First-principles data

[ωB97M-V/SMD//B3LYP-D4] breaking of the Si-N bond in a cluster model of SiBN, Si(NH2)3-NHBH2, on reaction with H3PO4 in the aqueous phase, 1 M etchant, 3 more waters treated explicitly, associative channel (remark: this method missed its lab check): electronic complexation energy (reactant complex minus separated reactants) = -77.1 kJ/mol, electronic energy of TS1 (Si–O bond formation and H transfer) relative to the separated reactants = -55.5 kJ/mol, Eel(INT1, adduct) − Eel(separated reactants) = -163.1 kJ/mol, ΔE(TS2, H transfer) relative to separated reactants = -52.5 kJ/mol, electronic energy change on forming the second intermediate (an adduct) from the isolated reactants = -66.3 kJ/mol, electronic energy of the third saddle point (Si-N breaking) relative to the separated-reactant limit = -60.4 kJ/mol
[ωB97M-V/SMD//B3LYP-D4] aqueous cleavage of the Si-O bond of SiF2-O in the ring SiF2O(SiH2O)4 (a cluster model of SiO2) by HF with H3O⁺, 3 extra explicit H2O, [preassociated etchant] = 1 M, associative mechanism (remark: this method missed its lab check): electronic complexation energy (reactant complex minus separated reactants) = -33.5 kJ/mol, electronic energy of TS1 (Si–F bond formation and H transfer) relative to the separated reactants = -23.5 kJ/mol, Eel(INT1, adduct) − Eel(separated reactants) = -56.2 kJ/mol, ΔE(TS2, H transfer) relative to separated reactants = -30.0 kJ/mol, electronic energy change on forming the second intermediate (an adduct) from the isolated reactants = -30.7 kJ/mol, electronic energy of the third saddle point (Si-O breaking) relative to the separated-reactant limit = -31.0 kJ/mol
[ωB97M-V/SMD//B3LYP-D4] breaking of the W-O bond in a cluster model of WO3, WO2(OH)-OWO2OH, on reaction with NH3 in the aqueous phase, 3 additional explicit H₂O, etchant at 1 mol L⁻¹, path starting with binding of the new group at the metal center (remark: this method missed its lab check; includes the metal's uptake of water; the metal may hold too few waters; forms with a further bridge, which can be much lower, were left out): electronic complexation energy (reactant complex minus separated reactants) = -138.7 kJ/mol, electronic energy of TS1 (W–N bond formation and H transfer) relative to the separated reactants = -57.6 kJ/mol, electronic energy of the uncleaved intermediate with a new non-water group attached to the metal, relative to the sum of the isolated reactant energies = -133.7 kJ/mol, ΔE_elec of the W–O bond-breaking transition state TS2 vs. separated reactants = -78.3 kJ/mol, electronic energy of the exit-channel complex relative to the separated-reactant asymptote = -116.2 kJ/mol
[ωB97M-V/SMD//B3LYP-D4] the aqueous cleavage of the Ga-As bond of Ga(OH)2(H2O)-AsH2 (a cluster model of GaAs) by water (helped by NH3), 3 further explicit waters, etchant at 1 mol/L, hydrolysis (remark: this method missed its lab check; includes the metal's uptake of water; the metal may hold too few waters): electronic complexation energy (reactant complex minus separated reactants) = -96.9 kJ/mol, electronic energy of the first transition state relative to the separated reactants (H transfer) = 9.9 kJ/mol, ΔE_elec of the Ga–As bond-breaking transition state TS2 vs. separated reactants = -26.1 kJ/mol, electronic energy of the exit-channel complex relative to the separated-reactant asymptote = -76.2 kJ/mol
[ωB97M-V/SMD//B3LYP-D4] aqueous cleavage of the Si-O bond of Si(CH2Cl)(OH)2-OSiH3 (a cluster model of a low-k film or a silane's monolayer) by H3PO4, 1 M etchant, 3 more waters treated explicitly, associative channel (remark: this method missed its lab check): electronic complexation energy (reactant complex minus separated reactants) = -49.8 kJ/mol, electronic energy of the first saddle point (Si–O bond formation) measured from the separated reactants = -18.9 kJ/mol, electronic energy of the intermediate (IM, adduct) relative to the separated-reactant asymptote = -21.3 kJ/mol, electronic energy ΔEel of the second TS (H transfer with rupture of the Si–O bond) referenced to the infinitely separated reactants = 12.9 kJ/mol, electronic energy of the exit-channel complex relative to the separated-reactant asymptote = -38.4 kJ/mol
[ωB97M-V/SMD//B3LYP-D4] Si–O bond cleavage in Si(OH)F2-OSiH3 (a cluster model of SiO2) by HF2⁻ in aqueous solution, 1 M etchant, 6 more waters treated explicitly, associative channel (remark: this method missed its lab check): electronic complexation energy (reactant complex minus separated reactants) = -37.9 kJ/mol, electronic energy of the first saddle point (Si–F bond formation) measured from the separated reactants = -27.6 kJ/mol, Eel(INT1, adduct) − Eel(separated reactants) = -63.5 kJ/mol, electronic energy of the second transition state relative to the separated reactants (Si-F forms and H transfer) = -29.8 kJ/mol, electronic energy change on forming the second intermediate (an adduct) from the isolated reactants = -67.9 kJ/mol, ΔE(TS3, H transfer) relative to isolated reactants = -66.9 kJ/mol
[ωB97M-V/SMD//B3LYP-D4] aqueous cleavage of the B-O bond of [B(OH)F2-OSiH3]⁻ (a cluster model of borosilicate glass) by H3PO4, dissociative route in 1 M etchant with 3 extra explicit solvent waters (remark: this method missed its lab check): electronic complexation energy (reactant complex minus separated reactants) = -58.0 kJ/mol, electronic energy of the first transition state relative to the separated reactants (B-O breaks and H transfer) = -2.1 kJ/mol, electronic energy of the intermediate relative to the separated reactants (with the bond broken and nothing in its place) = -2.3 kJ/mol, electronic energy of the exit-channel complex relative to the separated-reactant asymptote = -60.8 kJ/mol
[ωB97M-V/SMD//B3LYP-D4] the aqueous cleavage of the Ge-O bond of GeH2(SiH3)-OH (a cluster model of SiGe) by acid hydrolysis with H3O⁺, 3 further explicit waters, etchant at 1 mol/L, associative path (remark: this method missed its lab check): electronic complexation energy (reactant complex minus separated reactants) = -42.1 kJ/mol, electronic energy of TS1 (Ge–O bond formation and H transfer) relative to the separated reactants = -26.0 kJ/mol, electronic energy of the intermediate (IM, adduct) relative to the separated-reactant asymptote = -43.2 kJ/mol, electronic energy of the exit-channel complex relative to the separated-reactant asymptote = -41.5 kJ/mol
[ωB97M-V/SMD//B3LYP-D4] aqueous cleavage of the Ge-F bond of Ge(OH)3-F by H2O2 (keeping its O-O bond), 1 M etchant, 3 more waters treated explicitly, associative channel (remark: this method missed its lab check): electronic complexation energy (reactant complex minus separated reactants) = -48.1 kJ/mol, electronic energy of the first saddle point (Ge–O bond formation) measured from the separated reactants = -27.2 kJ/mol, Eel(INT1, adduct) − Eel(separated reactants) = -42.7 kJ/mol, ΔE(TS2, H transfer) relative to separated reactants = -32.9 kJ/mol, electronic energy change on forming the second intermediate (an adduct) from the isolated reactants = -40.1 kJ/mol, electronic energy of the third transition state relative to the separated reactants (Ge-F breaks and 2 H transfers) = -4.9 kJ/mol
[ωB97M-V/SMD//B3LYP-D4] the aqueous cleavage of the Ga-As bond of Ga(OH)2(H2O)-AsH2 (a cluster model of GaAs) by OH⁻, 1 further explicit water, etchant at 1 mol/L, hydrolysis (remark: this method missed its lab check; includes the metal's uptake of water; the metal may hold too few waters; with so few waters the separated reactants lie too high, so the etchant seems too reactive): electronic complexation energy (reactant complex minus separated reactants) = -125.1 kJ/mol, electronic energy of the first transition state relative to the separated reactants (Ga-O forms and Ga-As breaks) = -37.5 kJ/mol, electronic energy of the intermediate relative to the separated reactants (with the bond broken and no new group other than water on the metal) = -45.6 kJ/mol, ΔE(TS2, H transfer) relative to separated reactants = -36.1 kJ/mol, electronic energy of the exit-channel complex relative to the separated-reactant asymptote = -112.0 kJ/mol
[ωB97M-V/SMD//B3LYP-D4] cleavage of the Si–H bond in SiH(SiH3)2-H (Si cluster model) by aqueous H2F3⁻, 1 M etchant, 3 more waters treated explicitly, associative channel (remark: this method missed its lab check): electronic complexation energy (reactant complex minus separated reactants) = -20.2 kJ/mol, electronic energy of the first transition structure (Si–F formation accompanied by 2 H transfers) measured from the reactants at infinite separation = 15.3 kJ/mol, electronic energy of the intermediate (IM, adduct) relative to the separated-reactant asymptote = 5.2 kJ/mol, electronic energy of the second transition state relative to the separated reactants (Si-H breaks and 2 H transfers) = 32.0 kJ/mol, electronic energy of the exit-channel complex relative to the separated-reactant asymptote = -80.2 kJ/mol
[ωB97M-V/SMD//B3LYP-D4] aqueous cleavage of the Si-H bond of SiH(SiH3)2-H (a cluster model of silicon) by HO2⁻ (keeping its O-O bond), 1 M etchant, 3 more waters treated explicitly, associative channel (remark: this method missed its lab check): electronic complexation energy (reactant complex minus separated reactants) = -29.4 kJ/mol, electronic energy of the first saddle point (Si–O bond formation) measured from the separated reactants = -28.6 kJ/mol, electronic energy of the intermediate (IM, adduct) relative to the separated-reactant asymptote = -35.0 kJ/mol, E_elec of the Si–H cleavage/H-transfer transition state TS2 relative to the sum of the isolated reactant energies = 28.7 kJ/mol, electronic energy of the exit-channel complex relative to the separated-reactant asymptote = -55.7 kJ/mol
[ωB97M-V/SMD//B3LYP-D4] Si-N bond breaking by H2O (H3PO4-assisted, aqueous, Si3N4 cluster model Si(NH2)3-NH2), 1 M etchant, 3 more waters treated explicitly, associative channel (remark: this method missed its lab check): electronic complexation energy (reactant complex minus separated reactants) = -80.8 kJ/mol, electronic energy of the first saddle point (Si–O bond formation) measured from the separated reactants = -53.9 kJ/mol, Eel(INT1, adduct) − Eel(separated reactants) = -99.4 kJ/mol, ΔE(TS2, H transfer) relative to separated reactants = -76.6 kJ/mol, electronic energy change on forming the second intermediate (an adduct) from the isolated reactants = -86.2 kJ/mol, ΔE‡ of TS3 for 2 H transfers, measured from the separated reactants = -84.0 kJ/mol
[ωB97M-V/SMD//B3LYP-D4] oxidation of the Si–Ge linkage in the SiGe model compound SiH2(OH)–GeH3 with AcOOH in H2O, 3 additional explicit water molecules, 1 M etchant, stepwise oxidation (remark: this method missed its lab check): electronic complexation energy (reactant complex minus separated reactants) = -37.1 kJ/mol, electronic energy of the first transition structure (Si–O formation accompanied by 2 H transfers) measured from the reactants at infinite separation = 15.5 kJ/mol, Eel(INT1, adduct) − Eel(separated reactants) = 7.5 kJ/mol, electronic energy of the transition state involving 2 hydrogen transfers (TS2) referenced to the infinitely separated reactants = 8.1 kJ/mol, electronic energy change on forming the second intermediate (an adduct) from the isolated reactants = -24.1 kJ/mol, electronic energy of the third transition state relative to the separated reactants (Si-O forms, Ge-O forms, Si-Ge breaks and O-O breaks) = 27.0 kJ/mol
[ωB97M-V/SMD//B3LYP-D4] Si–Si bond cleavage by aqueous OH⁻ at the (100)-like SiH(OH)-Si edge site of the H-terminated Si10 cage cluster, 1 M etchant, 3 more waters treated explicitly, associative channel (remark: this method missed its lab check): electronic complexation energy (reactant complex minus separated reactants) = -85.3 kJ/mol, electronic energy of TS1 (Si–O bond formation and H transfer) relative to the separated reactants = -37.2 kJ/mol, Eel(INT1, adduct) − Eel(separated reactants) = -76.3 kJ/mol, electronic energy at the second saddle point (breaking Si···Si bond) with the separated reactants taken as zero = -61.3 kJ/mol, electronic energy change from the isolated reactants to the second intermediate (bond cleaved, center bearing a new group) = -98.8 kJ/mol, ΔE(TS3, H transfer) relative to isolated reactants = -69.2 kJ/mol
[ωB97M-V/SMD//B3LYP-D4] the aqueous cleavage of the Si-O bond of SiF3-OSiH3 (a cluster model of SiO2) by H2SO4, 3 further explicit waters, etchant at 1 mol/L, its parts already together, associative path (remark: this method missed its lab check): electronic complexation energy (reactant complex minus separated reactants) = -29.1 kJ/mol, electronic energy of the first saddle point (Si–O bond formation) measured from the separated reactants = -26.3 kJ/mol, Eel(INT1, adduct) − Eel(separated reactants) = -28.7 kJ/mol, ΔE(TS2, H transfer) relative to separated reactants = -2.1 kJ/mol, electronic energy change on forming the second intermediate (an adduct) from the isolated reactants = -5.3 kJ/mol, electronic energy of the third saddle point (Si-O breaking) relative to the separated-reactant limit = 3.5 kJ/mol